Computed values

TASK predicts that a vacant O site near the interface of (001)-oriented monoclinic HfO$_2$ on amorphous SiO$_2$ (a-SiO$_2$ side, 4.6 Å from interface 2, site with 2 Si nearest neighbors) (remark: one site in one model; a metastable level in HSE06; not converged with the cell's size; the same calculation in HSE06 missed its lab check) has a defect level (+2/+1) measured from the valence band edge of monoclinic HfO$_2$ of 2.33 eV.